Calculated properties

Cs2SeSO5 [P1] | GGA-PBEsol | mean electronic relative permittivity: 2.557 | long-wavelength refractive index (mean over directions): 1.599
ordered Cs0.5K0.5GeF3 [Pm] | r²SCAN | mean electronic relative permittivity: 2.364 | long-wavelength refractive index (mean over directions): 1.538
BiPS2I2 [Pm] | r²SCAN | mean electronic relative permittivity: 9.168 | long-wavelength refractive index (mean over directions): 3.028
ordered Mg0.75Cd0.25Se0.5Te0.5 [R3m] | GGA-PBEsol (remark: doubtful) | mean electronic relative permittivity: 5.933 | long-wavelength refractive index (mean over directions): 2.436
ordered Ga1.5In0.5S3 [R3] | r²SCAN+D3(BJ) (remark: doubtful) | mean electronic relative permittivity: 8.979 | long-wavelength refractive index (mean over directions): 2.997
Zr5SiN8 [R-3m] | GGA-PBEsol (remark: doubtful) | mean electronic relative permittivity: 10.39 | long-wavelength refractive index (mean over directions): 3.224
B1 baria, (001)-plane biaxial strain: +2.4% | r²SCAN | mean electronic relative permittivity: 3.855 | long-wavelength refractive index (mean over directions): 1.963 | birefringence (extraordinary less ordinary index): 0.026; vs measured: unstrained BaO (Fm-3m): refractive index = 1.98 (at 589 nm, made by fusion); unstrained BaO (rocksalt, Fm-3m): electronic permittivity = 3.83
AgSr2LaSe4 [P2/m] | GGA-PBEsol (remark: doubtful) | mean electronic relative permittivity: 7.030 | long-wavelength refractive index (mean over directions): 2.651
SrMgZn2H4F4 [Cmmm] | GGA-PBEsol | mean electronic relative permittivity: 3.152 | long-wavelength refractive index (mean over directions): 1.776
Ca2WS5 [C2] | GGA-PBEsol (remark: doubtful) | mean electronic relative permittivity: 7.295 | long-wavelength refractive index (mean over directions): 2.701
Ga3PO7 [R3m] | GGA-PBEsol | mean electronic relative permittivity: 3.482 | long-wavelength refractive index (mean over directions): 1.866 | birefringence (extraordinary less ordinary index): 0.016
ordered AlSi0.75Ge0.25P [Cm] | AK13 | mean electronic relative permittivity: 7.920 | long-wavelength refractive index (mean over directions): 2.814
SnPbMg2SeTe3 [Pm] | GGA-PBEsol (remark: doubtful) | mean electronic relative permittivity: 9.807 | long-wavelength refractive index (mean over directions): 3.132
ordered NaIn0.5Ga0.5H2 [Amm2], +0.8% [001] uniaxial strain | GGA-PBEsol (remark: doubtful) | mean electronic relative permittivity: 7.432 | long-wavelength refractive index (mean over directions): 2.726
K3LaBr6 [C2/m] | r²SCAN+D3(BJ)-ATM | mean electronic relative permittivity: 2.615 | long-wavelength refractive index (mean over directions): 1.617
KYSe2 [C2/m] | r²SCAN+D3(BJ) | mean electronic relative permittivity: 4.864 | long-wavelength refractive index (mean over directions): 2.205
Al3BN4 [P-43m], +1% biaxial strain in the (110) plane | DFT-LDA | mean electronic relative permittivity: 4.822 | long-wavelength refractive index (mean over directions): 2.196
Cs2ThAu2Te4 [C2/m] | GGA-PBEsol (remark: doubtful) | mean electronic relative permittivity: 7.605 | long-wavelength refractive index (mean over directions): 2.758
Ag2BiGaTe4 [I-4] | EV93 | mean electronic relative permittivity: 10.37 | long-wavelength refractive index (mean over directions): 3.220
BaLaNO [R3m] | GGA-PBEsol (remark: doubtful) | mean electronic relative permittivity: 6.848 | long-wavelength refractive index (mean over directions): 2.617
CsRbH2Te2 [Pm], on the lattice of CsRbH2Se2 | GGA-PBEsol | mean electronic relative permittivity: 4.042 | long-wavelength refractive index (mean over directions): 2.010
ordered Cd0.375Hg0.25Zn0.375S [P3m1] | EV93 (remark: doubtful) | mean electronic relative permittivity: 5.933 | long-wavelength refractive index (mean over directions): 2.436
Li3AgGe2O6 [P2_1] | GGA-PBEsol | mean electronic relative permittivity: 3.674 | long-wavelength refractive index (mean over directions): 1.917
RbNa2AgO2 [Pnnm] | r²SCAN+D3(BJ) | mean electronic relative permittivity: 3.435 | long-wavelength refractive index (mean over directions): 1.853
CsSnCO3F [P-6m2] | EV93 | mean electronic relative permittivity: 3.525 | long-wavelength refractive index (mean over directions): 1.877 | birefringence (extraordinary less ordinary index): -0.139
BaCa2SeO6 [R-3], (0001)-plane biaxial strain: -2% | r²SCAN+D4 | mean electronic relative permittivity: 3.568 | long-wavelength refractive index (mean over directions): 1.889 | birefringence (extraordinary less ordinary index): -0.012
TlRbHgTe [F-43m] | GGA-PBEsol (remark: doubtful) | mean electronic relative permittivity: 12.32 | long-wavelength refractive index (mean over directions): 3.509
MgCd2BeSSe3 [Pm] | GGA-PBEsol (remark: doubtful) | mean electronic relative permittivity: 6.409 | long-wavelength refractive index (mean over directions): 2.532
RbScSnBr6 [P312] | GGA-PBEsol | mean electronic relative permittivity: 3.728 | long-wavelength refractive index (mean over directions): 1.931
Rb2InSbTe4 [P2/m] | r²SCAN (remark: doubtful) | mean electronic relative permittivity: 9.500 | long-wavelength refractive index (mean over directions): 3.082
RbYSTe [R3m], on the lattice of CsYSTe | EV93 | mean electronic relative permittivity: 5.249 | long-wavelength refractive index (mean over directions): 2.291 | birefringence (extraordinary less ordinary index): -0.341
Cs2Rb2OBr2 [I4/mmm] | GGA-PBEsol (remark: doubtful) | mean electronic relative permittivity: 2.907 | long-wavelength refractive index (mean over directions): 1.705